Simulation summary

ScAl3B2N6 (No. 156), 16 GPa by HSE06 => calculated smallest valence-to-conduction band gap at the same k-point 4.420 eV
Ga2Sb4Te9, sheet by r²SCAN => ionization potential 4.96 eV
ZrSi2O6 (No. 21), +1.2% (001) biaxial strain by GGA-PBEsol => conduction-band effective mass 0.63 mₑ
Ta2Rh (I4/mcm) by PET-OMAD-S (machine-learned potential) => elastic stiffness constant C44 58.61 GPa, Poisson's ratio ν_H in the Hill approximation 0.385, aggregate compressional wave velocity V_P 4.343 km/s, transverse acoustic velocity v_T in polycrystalline form 1.880 km/s, Debye temperature (elastic) 247.6 K
TiReSi (No. 189), +3% [0001] uniaxial strain by LDA => average DOS within approximately ±0.2 eV of the Fermi level 0.274 states/eV per atom
TaMoS3Se (P-3m1), -1.2% uniaxial strain along [11-20] by PBE+D3(BJ) => average DOS within approximately ±0.4 eV of the Fermi level 0.337 states/eV per atom, strain-induced change in total energy 1.663 meV atom⁻¹, axial stress under uniaxial loading (tensile positive) -2.268 GPa
TiSnTaS6 (P3m1), +2% biaxial strain in the (0001) plane, other dimensions held by PBE+D3(BJ) => average DOS within approximately ±0.2 eV of the Fermi level 0.313 states/eV per atom, strain-induced change in total energy 8.036 meV atom⁻¹, mean in-plane normal stress in the tension-positive convention 3.430 GPa
SrGa2Zn2 (Imm2) by GGA-PBE => density 5.683 g cm⁻³, a 4.330 Å, b-axis length 4.367 Å, unit cell dimension c 11.06 Å, first-shell ⟨d⟩ at the Zn site 2.619 Å
HfNb2CN2 (No. 164) by GGA-PBEsol => volume per atom 11.0 Å³ per atom
Al3P2As (No. 156) by GGA-PBE => conduction-band effective mass 0.32 mₑ
CaFe9Si2 (I41/amd) by GGA-PBE => volume per atom 13.0 Å³ per atom
Sr3SiS (No. 156) by revPBE => formation energy per atom -0.87 eV atom⁻¹